Formula  System  Theory  Lattice parameter along the a axis [Å]  Unit-cell parameter c [Å]  Crystallographic density Dx [g/cc]  Average nearest-neighbor distance [Å]  Shortest Zn–neighbor distance in the first coordination shell [Å]  Longest center-to-vertex distance in the Zn coordination polyhedron [Å]  experiment
wurtzite zinc sulfide  (11-20) in-plane biaxial strain of -1.5%  PBEsol  3.751  6.113  4.284  2.302  2.302  2.310  unstrained ZnS (wurtzite 2H, P63mc): density = 4.09 g/cm³ (X-ray density); unstrained ZnS (wurtzite, P63mc): a = 3.85, c = 6.29 Å